r2SCAN gives SrZrIrAl (F-43m, No. 216) an elastic constant C44 of 11.96 GPa, a Poisson's ratio (Hill average) of 0.415, a longitudinal speed of sound in a polycrystal of 4.073 km/s, a transverse speed of sound in a polycrystal of 1.556 km/s and an elastic Debye temperature of 195.4 K. PET-OMat-S (machine-learned potential) predicts that Zr2IrNi3Si4 (P-4m2, No. 115) has an elastic constant C44 of 86.04 GPa, a Poisson's ratio (Hill average) of 0.318, a longitudinal speed of sound in a polycrystal of 5.922 km/s, a transverse speed of sound in a polycrystal of 3.058 km/s and an elastic Debye temperature of 421.3 K. PET-OMat-S (machine-learned potential) gives Lu5Ru4In (P4/mmm, No. 123) (on the lattice of Sc5Ru4In) an elastic constant C44 of 61.06 GPa, a Poisson's ratio (Hill average) of 0.323, a longitudinal speed of sound in a polycrystal of 4.363 km/s, a transverse speed of sound in a polycrystal of 2.230 km/s and an elastic Debye temperature of 284.8 K. PET-OMat-S (machine-learned potential) predicts that SiSn (P-4m2) has an elastic constant C44 of 33.85 GPa, a Poisson's ratio (Hill average) of 0.271, a Vickers hardness (empirical estimate) of 4.320 GPa, a longitudinal speed of sound in a polycrystal of 4.547 km/s, a transverse speed of sound in a polycrystal of 2.550 km/s and an elastic Debye temperature of 279.2 K. EAM (force field) gives Ti2TaCu6 (P6/mmm) an elastic constant C44 of 28.07 GPa, a Poisson's ratio (Hill average) of 0.328, a longitudinal speed of sound in a polycrystal of 4.570 km/s, a transverse speed of sound in a polycrystal of 2.314 km/s and an elastic Debye temperature of 321.1 K. SevenNet-l3i5 (machine-learned potential) predicts that HfNbZn6 (P4/mmm, No. 123) has an elastic constant C44 of 56.57 GPa, a Poisson's ratio (Hill average) of 0.347, a longitudinal speed of sound in a polycrystal of 4.468 km/s, a transverse speed of sound in a polycrystal of 2.160 km/s and an elastic Debye temperature of 287.3 K. r2SCAN predicts that TlBr2I (P63/mmc, No. 194) has an elastic constant C44 of -0.99 GPa. SevenNet-l3i5 (machine-learned potential) predicts that SrNbPS2 (P4/mmm) has an elastic constant C44 of 9.92 GPa, a Poisson's ratio (Hill average) of 0.366, a longitudinal speed of sound in a polycrystal of 5.439 km/s, a transverse speed of sound in a polycrystal of 2.502 km/s and an elastic Debye temperature of 294.9 K. MACE-MPA-0 (machine-learned potential) predicts that FePt3 (R-3m, No. 166) (on the lattice of MoPt3) has an elastic constant C44 of 34.31 GPa, a Poisson's ratio (Hill average) of 0.367, a longitudinal speed of sound in a polycrystal of 3.999 km/s, a transverse speed of sound in a polycrystal of 1.833 km/s and an elastic Debye temperature of 246.2 K. SevenNet-0 (machine-learned potential) predicts that Cs2O (R-3m) (on the lattice of Rb2O) has an elastic constant C44 of 2.34 GPa, a Poisson's ratio (Hill average) of 0.348, a longitudinal speed of sound in a polycrystal of 2.191 km/s, a transverse speed of sound in a polycrystal of 1.057 km/s and an elastic Debye temperature of 109.9 K. PET-OMat-S (machine-learned potential) predicts that Nb5Au2 (I4/mmm, No. 139) has an elastic constant C44 of 5.94 GPa and a Poisson's ratio (Hill average) of 0.442. MACE-MPA-0 (machine-learned potential) gives Ca2MgPd4Al3 (P-4m2, No. 115) an elastic constant C44 of 23.29 GPa, a Poisson's ratio (Hill average) of 0.370, a longitudinal speed of sound in a polycrystal of 4.325 km/s, a transverse speed of sound in a polycrystal of 1.963 km/s and an elastic Debye temperature of 244.0 K. SevenNet-0 (machine-learned potential) predicts that BaAu3Si (P4/nmm, No. 129) has an elastic constant C44 of 17.65 GPa, a Poisson's ratio (Hill average) of 0.383, a longitudinal speed of sound in a polycrystal of 2.834 km/s, a transverse speed of sound in a polycrystal of 1.235 km/s and an elastic Debye temperature of 143.9 K. PET-MAD-S 1.6+D3(BJ) (machine-learned potential) gives CdSc2S4 (R-3m, No. 166) an elastic constant C44 of 12.53 GPa and a Poisson's ratio (Hill average) of 0.279. MACE-MPA-0 (machine-learned potential) gives YMgAsO (P4/nmm) an elastic constant C44 of 19.79 GPa, a Poisson's ratio (Hill average) of 0.315, a longitudinal speed of sound in a polycrystal of 5.067 km/s, a transverse speed of sound in a polycrystal of 2.633 km/s and an elastic Debye temperature of 333.4 K. PET-OMAD-S+D3(BJ) (machine-learned potential) predicts that AsSeBr (P63mc, No. 186) has an elastic constant C44 of 17.66 GPa and a Poisson's ratio (Hill average) of 0.270.